First-principles data

DFT (PBE) gives a Ge substitutional on Si (GeSi) in willemite-II Si$_3$N$_4$ (1/12 substitution) a ΔE$_{sub}$ of 2.40 eV.